{"compound": "gaseous Sn(hmds)(OH)", "system": "name: (bis(trimethylsilyl)amido)(hydroxo)tin", "method": "ωB97X-D3(BJ)", "Hirshfeld charge on Sn [e]": 0.46, "Hirshfeld charge on the hexamethyldisilazide ligand [e]": -0.22, "Hirshfeld partial charge of the OH fragment [e]": -0.23}